First-principles data

Q: What does r2SCAN-D4//ωB97X-D3(BJ) give for the reaction NiO(OH)(g) + e⁻ → NiO⁺(g) + OH⁻(g) + e⁻ (remark: not checked against measurements)?
A: The thermodynamic threshold (T = 0 K) is 11.20 eV.

Q: What does r2SCAN-D4//ωB97X-D3(BJ) give for the gas-phase dissociative ionization e⁻ + CuCl(OH2) → Cu(OH2)⁺ + Cl + 2 e⁻ (remark: not checked against measurements)?
A: The thermodynamic threshold (T = 0 K) is 11.36 eV.

Task: estimate the B2GP-PLYP-D3(BJ)//ωB97X-D3(BJ) result for the gas-phase dissociative ionization e⁻ + SF4 → SF3⁺ + F + 2 e⁻ (remark: not checked against measurements).
Answer: thermodynamic threshold (T = 0 K) 12.26 eV

Q: What does ωB97M-V//ωB97X-D3(BJ) give for the gas-phase ion-pair formation e⁻ + Mo(NtBu)(OH)2 → Mo(OH)2⁻ + NtBu⁺ (rearranged) + e⁻ (remark: not checked against measurements; a ground state's spin is unsure)?
A: The thermodynamic threshold (T = 0 K) is 9.91 eV.

Task: estimate the B2GP-PLYP-D3(BJ)//ωB97X-D3(BJ) result for the gas-phase dissociative ionization e⁻ + GaMe3(OH2) → GaMe2(OH2)⁺ + CH3 + 2 e⁻ (remark: not checked against measurements).
Answer: thermodynamic threshold (T = 0 K) 8.27 eV

Task: estimate the ωB97M-V//ωB97X-D3(BJ) result for the gas-phase dissociative ionization e⁻ + ZrHF2 → ZrHF + F⁺ + 2 e⁻ (remark: not checked against measurements).
Answer: thermodynamic threshold (T = 0 K) 24.37 eV

Q: What does PBE0-D3(BJ)//ωB97X-D3(BJ) give for the electron-impact fragmentation of SeI4 gas into the cation SeI3⁺ and the atomic anion I⁻ (remark: not checked against measurements)?
A: The thermodynamic threshold (T = 0 K) is 5.35 eV.

Task: estimate the CCSD(T)//ωB97X-D3(BJ) result for the gas-phase dissociative ionization e⁻ + CH3CF=CH2 → CH3CFCH⁺ + H + 2 e⁻ (parent molecule: 2-fluoropropene).
Answer: thermodynamic threshold (T = 0 K) 13.96 eV

Task: estimate the PBE0-D3(BJ)//ωB97X-D3(BJ) result for the gas-phase dissociative ionization e⁻ + AlCl(OiPr) → Al(OiPr)⁺ + Cl + 2 e⁻ (remark: not checked against measurements).
Answer: thermodynamic threshold (T = 0 K) 11.56 eV

Q: What does B2GP-PLYP-D3(BJ)//ωB97X-D3(BJ) give for the gas-phase ion-pair formation e⁻ + SiMe2(CF3) → SiMe2⁺ + CF3⁻ + e⁻ (remark: not checked against measurements)?
A: The thermodynamic threshold (T = 0 K) is 8.68 eV.

Task: estimate the PBE0-D3(BJ)//ωB97X-D3(BJ) result for the gas-phase ion-pair formation e⁻ + styrene → C8H7⁺ (SMILES [CH]=Cc1ccccc1) (rearranged) + H⁻ + e⁻ (remark: not checked against measurements).
Answer: thermodynamic threshold (T = 0 K) 10.35 eV

Q: What does ωB97M-V//ωB97X-D3(BJ) give for the gas-phase dissociative ionization e⁻ + TeH(SiMe3) → TeH⁺ + SiMe3 + 2 e⁻ (remark: not checked against measurements)?
A: The thermodynamic threshold (T = 0 K) is 12.01 eV.

Q: What does r2SCAN-D4//ωB97X-D3(BJ) give for the gas-phase dissociative electron attachment e⁻ + Ru(C6H6)(chd) → Ru(C6H6)⁻ + chd (chd: 1,3-cyclohexadiene) (remark: not checked against measurements)?
A: The thermodynamic threshold (T = 0 K) is 3.03 eV.

Q: What does PBE0-D3(BJ)//ωB97X-D3(BJ) give for the gas-phase EI fragmentation pathway MnO(OH)2 + e⁻ → Mn(OH)2 + O⁺ + 2e⁻ (remark: not checked against measurements; the double hybrid and the other functionals disagree)?
A: The thermodynamic threshold (T = 0 K) is 16.82 eV.

Task: estimate the ωB97M-V//ωB97X-D3(BJ) result for the gas-phase EI fragmentation pathway BF(OH) + e⁻ → B(OH) + F⁺ + 2e⁻ (remark: not checked against measurements).
Answer: thermodynamic threshold (T = 0 K) 22.38 eV

Task: estimate the CCSD(T)//ωB97X-D3(BJ) result for the reaction SiBr3I(g) + e⁻ → SiBr3(g) + I⁻(g) (remark: not checked against measurements).
Answer: thermodynamic threshold (T = 0 K) -0.02 eV